DFT results

formula; space group; method; remark; ΔH_f [eV per atom]
monoclinic Pb3Cd3SeTe5; #8; r2SCAN; doubtful: it includes the strain energy of another functional's geometry; -0.45
Ti2Se3Te; P-6m2; HSE06+D3(BJ); doubtful: it includes the strain energy of another functional's geometry; -1.01
monoclinic NbSnTeS2Se; #8; r2SCAN+rVV10; -; -0.64
rhombohedral Li2PdBr6; #148; LDA; -; -1.16